CsLiAu<sub>2</sub>Te<sub>2</sub> (cesium lithium gold telluride) (Cccm) | r2SCAN+rVV10 | formation enthalpy -0.68 eV/atom
Dy<sub>3</sub>SnC (dysprosium tin carbide) (Pm-3m) | r2SCAN+rVV10 | formation enthalpy -0.81 eV/atom
YbZnIn (P63/mmc) | DFT-r2SCAN | formation enthalpy -0.48 eV/atom
GeNb<sub>3</sub>Se<sub>6</sub> (P6<sub>3</sub>/mcm) | DFT-r2SCAN | formation enthalpy -0.88 eV/atom
monoclinic samarium(III) oxide | DFT-r2SCAN | formation enthalpy -3.71 eV/atom; vs expt.: formation enthalpy -437.9 kcal/mol, or -3.798 eV/atom (monoclinic, 298 K)
UNi<sub>2</sub>H<sub>6</sub> (uranium nickel hydride) (P6/mmm) | DFT-r2SCAN | formation enthalpy -0.30 eV/atom
Sc2Os5B4 (Pbam) | DFT-r2SCAN | formation enthalpy -0.53 eV/atom
KLu(SO<sub>4</sub>)<sub>2</sub> (C2) | DFT-r2SCAN | formation enthalpy -2.23 eV/atom
Li<sub>3</sub>AgI<sub>4</sub> (lithium silver iodide) (Pmn2<sub>1</sub>) | DFT-PBE | formation enthalpy -1.00 eV/atom
Eu(OH)Cl (P6<sub>3</sub>mc) | DFT-PBE | formation enthalpy -2.05 eV/atom
GdBiCuO<sub>4</sub> (gadolinium bismuth copper oxide) (Cmcm) | DFT-r2SCAN | formation enthalpy -1.96 eV/atom
Ca<sub>2</sub>Bi<sub>2</sub>TeCl<sub>5</sub> (R3m) | r2SCAN+rVV10 | formation enthalpy -1.87 eV/atom